Computed values

amorphous InGaZnO4 with an amorphous HfO2 overlayer, Ga vacancy with added 2 H (charge -1; 4.0 Å into the amorphous InGaZnO4 from the interface; nearest its centre are In at 0.4 Å, O at 2.0 Å and O at 2.1 Å) in a stack
functional: PBEsol on HSE06 geometries
remark: atoms' shifts narrowly missed their lab check; one small model of the interface; includes a wider rearrangement of the stack; the passivant doesn't stay bonded at the defect
initial-state contribution to the defect-induced In 3d binding-energy shift of an atom 4.6 Å from the defect's center: -0.05 eV
initial-state contribution to the defect-induced O 1s binding-energy shift of an atom 4.7 Å from the defect's center: 0.78 eV
initial-state contribution to the defect-induced In 3d binding-energy shift of an atom 4.7 Å from the defect's center: 0.23 eV
initial-state contribution to the defect-induced Zn 2p binding-energy shift of an atom 5.0 Å from the defect's center: 0.46 eV
initial-state contribution to the defect-induced Ga 2p binding-energy shift of an atom 5.1 Å from the defect's center: -0.14 eV
defect-induced O 1s core-level binding energy shift (initial-state approximation, single atom at 5.4 Å from the defect centre, lower-valued of 2 groups there): -0.20 eV

amorphous InGaZnO4 with an amorphous SiO2 overlayer, O vacancy with added NH (charge 0; 1.6 Å into the amorphous InGaZnO4 from the interface; nearest its centre are H at 0.5 Å, N at 0.5 Å and In at 2.3 Å) in a stack
functional: PBEsol on HSE06 geometries
remark: atoms' shifts narrowly missed their lab check; one small model of the interface
defect-induced In 3d core-level binding energy shift (initial-state approximation, mean of 2 atoms at 2.3 Å from the defect centre): -0.10 eV
initial-state contribution to the defect-induced In 3d binding-energy shift of an atom 2.4 Å from the defect's center: -0.02 eV
defect-induced O 1s core-level binding energy shift (initial-state approximation, single atom at 2.8 Å from the defect centre, lower-valued of 2 groups there): -0.22 eV
initial-state ΔBE(O 1s) due to the defect (single atom, higher ΔBE of 2 site types 2.8 Å from defect center): -0.09 eV
initial-state contribution to the defect-induced Zn 2p binding-energy shift of an atom 2.9 Å from the defect's center: 0.13 eV
defect-induced O 1s core-level binding energy shift (initial-state approximation, single atom at 3.0 Å from the defect centre, lower-valued of 2 groups there): -0.12 eV